Calculated properties

r²SCAN+U+rVV10 gives Nb2CuO6 [No. 14] a density of 5.60 g/cm³ and an energy above competing phases of 35 meV/atom. As measured, Nb2CuO6 (phase not stated) has a density of 5.6 g/cm³.

DFT (PBEsol) gives Hf2NbMo2C4H [No. 12] a density of 10.52 g/cm³, an energy above competing phases of 95 meV/atom and a states at Fermi level of 0.35 per eV per atom.

r2SCAN meta-GGA gives PdLa2 [No. 227] a density of 7.20 g/cm³, an energy above competing phases of 81 meV/atom, a cohesive energy of 4.49 eV/atom and a states at Fermi level of 0.84 per eV per atom.

r2SCAN meta-GGA gives MoAgO3 [No. 221] a density of 7.12 g/cm³, an energy above competing phases of 145 meV/atom, a cohesive energy of 4.91 eV/atom and a states at Fermi level of 0.23 per eV per atom.

r2SCAN meta-GGA predicts that AgCu3Mo2Te8 [C2] has a density of 5.99 g/cm³, an energy above competing phases of 45 meV/atom and a cohesive energy of 3.28 eV/atom.

vdW-DF3-opt2 predicts that GaNH2F2 [No. 19] has a density of 3.67 g/cm³ and an energy above competing phases of 28 meV/atom.

r2SCAN meta-GGA predicts that LaNb2Al4 [I4/mmm] has a density of 5.29 g/cm³, an energy above competing phases of 64 meV/atom, a cohesive energy of 4.85 eV/atom and a states at Fermi level of 0.89 per eV per atom.

r2SCAN meta-GGA gives Sr4PtO6 [R-3c] a density of 6.52 g/cm³, an energy above competing phases of -83 meV/atom and a cohesive energy of 5.21 eV/atom.

r2SCAN meta-GGA predicts that TlAl7Cr8Sb8O48 [Cmm2] has a density of 5.79 g/cm³, an energy above competing phases of 56 meV/atom and a cohesive energy of 5.08 eV/atom.

r2SCAN meta-GGA gives Sc7C2O6 [R-3m] a density of 4.15 g/cm³, an energy above competing phases of 89 meV/atom, a cohesive energy of 6.82 eV/atom and a states at Fermi level of 0.14 per eV per atom.

r²SCAN+rVV10 gives GaInOs [No. 43] a density of 12.84 g/cm³, an energy above competing phases of 256 meV/atom and a cohesive energy of 4.65 eV/atom.

r2SCAN meta-GGA predicts that Pt2CoMn [No. 10] has a density of 14.85 g/cm³, an energy above competing phases of 41 meV/atom, a cohesive energy of 5.26 eV/atom and a states at Fermi level of 0.41 per eV per atom.

r2SCAN meta-GGA gives SrIn2S4 [Fddd] a density of 4.02 g/cm³, an energy above competing phases of -41 meV/atom and a cohesive energy of 3.92 eV/atom.

r²SCAN+U gives FeCaGe2O6 [No. 15] a density of 4.60 g/cm³ and an energy above competing phases of 6 meV/atom.

r2SCAN meta-GGA gives Ta2ScC3 [No. 71] a density of 10.77 g/cm³, an energy above competing phases of -6 meV/atom, a cohesive energy of 7.96 eV/atom and a states at Fermi level of 0.23 per eV per atom.

r2SCAN meta-GGA gives Co3Mn5B32 [No. 10] a density of 4.59 g/cm³, an energy above competing phases of 38 meV/atom and a states at Fermi level of 0.14 per eV per atom.